First-principles data

harmonic transition-state theory on rev-vdW-DF2 gives the reaction BHI2* → BI2* + H* on Cu(111) (remark: this method missed its lab check on barriers; only an estimate, as no saddle converged) a lg(k_fwd/s⁻¹) at 200 °C of 13.0, a lg(k_fwd/s⁻¹) at 300 °C of 13.1, a lg(k_fwd/s⁻¹) at 400 °C of 13.1, a log10 of the reverse rate constant in s⁻¹ at 300 °C, per site at unit coverages of 7.9 and a log10 of the reactive sticking coefficient at 300 °C of 0.0.
B2GP-PLYP-D3(BJ)//ωB97X-D3(BJ) gives electron-impact cracking of CHFBr2 gas to CHFBr⁺ + Br + 2e⁻ (remark: this method's mean absolute error is over its lab check's limit) a thermodynamic threshold (T = 0 K) of 10.98 eV.
r²SCAN gives Ga2O3 (gallium oxide) in C2/m, #12 (monoclinic β-gallia structure, b < c < a, β = 104°, isotropic in-plane tensile strain in (100), stress-free along the normal) (remark: past the first instability in r2SCAN) a dilatation (V − V_0)/V_0 at ε_biaxial = 8% of 6.8 %, a dilatation (V − V_0)/V_0 at ε_biaxial = 8.6% of 7.7 %, a dilatation (V − V_0)/V_0 at ε_biaxial = 9% of 8.3 %, a dilatation (V − V_0)/V_0 at ε_biaxial = 9.2% of 8.8 %, a dilatation (V − V_0)/V_0 at ε_biaxial = 9.5% of 9.2 % and a dilatation (V − V_0)/V_0 at ε_biaxial = 10% of 10.4 %.
HSE06 gives V_O + Se near the interface of a-SiO2 on a-InGaZnO4 (model 2) (1.2 Å from interface 1 on the amorphous InGaZnO4 side) (remark: one site in one model) a net spin moment, q = 0 of 0.00 μ_B, a nearest-neighbour distance of the Se atom (Se–Zn), q = 0 of 2.302 angstrom and a net atomic charge on the Se atom from IAO population analysis, charge state 0 of -0.65 e.
ωB97M-V/C-PCM//B3LYP-D4 predicts that aqueous Si–N cleavage of the Si(NH2)3-N(SiH3)2 cluster model of SiN_x with water as the reactant and NH3 as the promoter (extra explicit waters: 3, etchant: 1 M, mechanism: associative) (remark: this method missed its lab check) has a G(reactant complex) − G(separated reactants) at 25 °C of 34.1 kJ/mol, a ΔG at 25 °C from the separated reactants to the first transition state (Si–O bond formation with hydrogen transfer) of 82.7 kJ/mol, a Gibbs free energy of the first intermediate (adduct) relative to the separated reactants at 25 °C of 77.0 kJ/mol, a free energy of the hydrogen-transfer transition state TS2 with respect to the isolated reactants at 25 °C of 86.9 kJ/mol, a relative Gibbs energy of the adduct INT2 (25 °C, separated reactants as zero) of 21.6 kJ/mol and a free energy of adduct intermediate IM3 with respect to the isolated reactants at 25 °C of 57.8 kJ/mol.
optB88-vdW//rev-vdW-DF2 predicts that the reaction HCl* → Cl* + H* on Si-terminated MnP-type RhSi(011) (axes b < a < c) (remark: not checked against measurements) has a reaction energy with each species adsorbed separately of -1.38 eV.
HSE06 on r²SCAN geometries gives heavily Al-doped 4H-SiC (P6_3mc) with 2.08% substitution on the C sublattice (1.0×10²¹ cm⁻³) (dopants: neutral and periodic, site: hexagonal, neighbors: 4 Si, lattice: undoped r2SCAN, site symmetry: 3m, SOC: off) (remark: not checked against measurements) a theoretical E_g (undoped host) of 3.136 eV.
r²SCAN+rVV10 gives the removal of one surface atom as GeO(g) on germanium (100) surface, initially bare with p(2×2) buckled dimers, with 9.4 × 10¹⁴ O atoms/cm² adsorbed (in-plane supercell area: 1.28 nm2) (remark: not checked against measurements; a rebuilt layer, which a real surface needn't reach; an upper bound) an energy cost of removal at the easiest site found, with any ligands abstracted from the surface of 3.40 eV.
r²SCAN with HSE06 band edges predicts that a strontium-on-hafnium substitution (Sr(Hf)) in monoclinic hafnium oxide (remark: a charge may not be stable; the carriers may be the host's own; a further charge may be stable) has a most positive thermodynamically stable charge state of 2 e.
PBEsol + Boltzmann transport with a constant mean free path gives pyrite-type NiAs2 in Pa-3 (r2SCAN structure) (remark: the same calculation in r2SCAN missed its lab check) a single-band carrier concentration at 295 K from the absolute value of the mean R_H of 0.717 ×10²² cm⁻³ and a Hall mobility at 295 K divided by the mean free path in nm of 3.13 cm² V⁻¹ s⁻¹.
r²SCAN ΔSCF on r²SCAN+rVV10 geometries predicts that a Hf atom (in Cl2Hf; bonded to 2 Cl, and to 2 O of the surface) of the adsorbed product of the step O-H* + O-HfCl3* → (O)2HfCl2* + HCl (earlier: HfCl4 binds at O-H and loses Cl as HCl) on Si(100)-(2×1), with one OH and one H on each dimer, and every OH on the same side of the row (coverage 0.85 per nm²) (remark: its lab check passed, but had no case like this; its calibration, in a metal, may not carry over; the product may have lower forms; less sure, as electrons probably drifted into a level that the hole pulls down; less sure for a transition metal in a compound) has a binding energy E_b of the hafnium 4f7/2 level with respect to the vacuum level of the surface without adsorbates (calibrated to one measured line) of 21.52 eV.
r²SCAN+rVV10 predicts that polar orthorhombic (Pca21) ZrO2 (pinned to the (111) surface mesh of the polar phase at -1% biaxial strain, own lowest-energy film orientation) (remark: not checked against measurements) has a ΔE relative to the polar Pca2_1 film of 0.0 meV per formula unit.